compound & symmetry & theory & result \\
\hline
YThAl6 & P-6m2 & r²SCAN & volume-normalized absorption cross section of a small nanosphere in water (400–700 nm) 11 μm²/μm³; volume-normalized absorption cross section of a small nanosphere in water (700–1350 nm) 2.9 μm²/μm³ \\
Ni7Ge & Fm-3m & r²SCAN+SOC & spin-only saturation magnetization μ₀M_s 0.51 T \\
C5H11Cl2O3V & P-1 & r²SCAN+rVV10 & m_e* 11.00 m_e \\
antiperovskite Y3AlC & - & r²SCAN & R at λ = 450 nm 57 %; R at λ = 550 nm 46 %; R at λ = 633 nm 43 %; R at λ = 650 nm 43 % \\